Computed values

When C in an interstitial position in zinc-blende SiGe (space group F-43m, #216) (alloy with ordered site occupancy, spin-only moment 1 μ_B at charge state +1, 0 μ_B at charge state 0) is calculated with HSE06 + one-dimensional multiphonon theory (remark: such values missed their lab check badly, and real capture can be far faster), the σ_p (direct multiphonon, 300 K, q = 0) is 2.9e-15 cm², the σ_p (direct multiphonon, 150 K, q = 0) is 1.9e-15 cm², the σ_p (direct multiphonon, 450 K, q = 0) is 3.8e-15 cm², the direct multiphonon hole capture coefficient at room temperature for the defect in charge state 0 is 5e-08 cm³/s and the E_a(σ_p) near 300 K, q = 0 before capture is 0.02 eV.